{"compound": "InAl2N3", "space_group": "Cmc21, #36", "method": "GW (G0W0@r2SCAN)", "calculated least direct gap [eV]": 3.91, "quasiparticle weight at valence top": 0.78, "quasiparticle weight at conduction bottom": 0.82, "calculated band gap with spin-orbit coupling [eV]": 3.91, "calculated least direct gap with spin-orbit coupling [eV]": 3.91}